Simulation summary

We ran DFT (LDA) on Al2GeSe (space group I-42d, #122) (+3% biaxial strain parallel to (001)) and found that its calculated min. direct gap is 1.049 eV.

When H4PbNCl3 (space group R3, #146) (at a pressure of 12 GPa) is calculated with evGW0@r²SCAN, the calculated min. direct gap is 5.402 eV.

When ordered Sc0.5Ga0.5N (space group P2/m, #10) (+1.2% biaxial strain parallel to (100)) is calculated with LAK, the calculated min. direct gap is 1.880 eV.

We ran DFT-HSE06 on MgCa2O3 (space group Immm, #71) and found that its calculated min. direct gap is 5.919 eV.

We ran DFT-PBEsol on Cs3ClI2 (space group P-3m1, #164) and found that its calculated min. direct gap is 3.940 eV.

When SnCd2Pb4Te7 (space group R3m, #160) is calculated with DFT-PBEsol (remark: doubtful: the gap is so narrow that the bands may be crossed or inverted), the calculated min. direct gap is 0.526 eV.

When InRbO2 (space group R-3m, #166) (uniaxial strain ε = +3% along [0001]) is calculated with BEEF-vdW, the calculated min. direct gap is 2.070 eV.

When CsBrF6 (space group R-3m, #166) is calculated with DFT (LDA), the calculated min. direct gap is 3.866 eV.

We ran DFT-r2SCAN on half-Heusler CoTiSb (uniaxial strain ε = -3% along [110]) and found that its calculated min. direct gap is 1.830 eV.

We ran M06-SX on CaBr2 (space group Fm-3m, #225) and found that its calculated min. direct gap is 5.270 eV.

We ran DFT-PBEsol on Ba2CN2Br2 (space group C2/m, #12) (-1.5% biaxial strain parallel to (001)) and found that its calculated min. direct gap is 4.146 eV.

When K4HClBr2 (space group P2/m, #10) is calculated with DFT-r2SCAN, the calculated min. direct gap is 4.484 eV.

When Zn2Be2STe3 (space group P-4m2, #115) is calculated with DD-RSH-CAM, the calculated min. direct gap is 2.532 eV.

When AuPN2 (space group I-42d, #122) is calculated with DFT-HSE06, the calculated min. direct gap is 2.409 eV.

We ran optB88-vdW on BiNb2K3O9 (space group P-3m1, #164) and found that its calculated min. direct gap is 0.847 eV.

We ran M06 on Sr2CaO3 (space group P-3m1) and found that its calculated min. direct gap is 5.809 eV.